Crystal  Space group  Case  Theory  Remark  Defect formation energy [eV]
Au5Sb2Sn2  C2/m  neutral Sn vacancy (V_Sn), 27-atom cell, from the pure elements  PET-MAD-S 1.6 (machine-learned potential)  -  0.53
HfSe5  Cmcm  neutral Hf vacancy, 36-atom cell, Hf-rich  rev-vdW-DF2  doubtful  5.99
Ti5P3  P63/mcm  neutral Ti vacancy (5-fold site), 32-atom cell, P-rich  PET-OMat-S (machine-learned potential)  -  0.51
Al2CuRh3  P4/mmm  neutral Rh vacancy (V_Rh) (8-fold site), 24-atom cell, from the pure elements  HSE06 hybrid DFT  doubtful: it includes the strain energy of another functional's geometry  1.77
Se3TeZn4  Pmm2  neutral Te vacancy (V_Te), 32-atom cell, from the pure elements  rVV10  -  1.63
BiLaO2Te  I4mm  neutral Bi-on-La antisite defect (Bi_La), 25-atom cell, from the pure elements  r2SCAN meta-GGA  -  5.78
Si2Ta  P3212  neutral interstitial C (C_i), 27-atom cell, Ta-rich  optB88-vdW  doubtful: it includes the strain energy of another functional's geometry  3.62
S5SeZn6  P1  neutral S interstitial (S_i), 36-atom cell, from the pure elements  r2SCAN-L  doubtful: it includes the strain energy of another functional's geometry  2.21
MgNbPd6  P4/mmm  neutral Pd vacancy (next to 4 Mg and 8 Pd), 32-atom cell, from the pure elements  GGA-PBEsol  -  1.81
BaK2S4Th  P2/m  neutral interstitial Kr (Kr_i), 32-atom cell, from the pure elements  PET-OMat-S+D3(BJ) (machine-learned potential)  -  1.79
TiPt2S3Se3  Cm  neutral S vacancy (site 1 of 3), 27-atom cell, from the pure elements  optB88-vdW  doubtful: it includes the strain energy of another functional's geometry  1.81
H6Li4Os  R-3c  neutral Os-on-Li antisite defect (Os_Li) (6-fold site), 44-atom cell, from the pure elements  LAK  doubtful: it includes the strain energy of another functional's geometry  4.48